AgCu3Fr2Rb2Te4 (Cm)
functional: hybrid DFT (HSE06)
mean interatomic distance between silver and its 3 nearest neighbouring atoms: 2.739 Å
mean interatomic distance between copper and its 3 nearest neighbouring atoms: 2.637 Å

AgCuFrRbTe2 (C2/m)
functional: hybrid DFT (HSE06)
mean interatomic distance between silver and its 3 nearest neighbouring atoms: 2.783 Å
mean interatomic distance between copper and its 3 nearest neighbouring atoms: 2.631 Å

AgAu3Ca4P4 (Imm2)
functional: DFT (r2SCAN)
mean interatomic distance between silver and its 3 nearest neighbouring atoms: 2.472 Å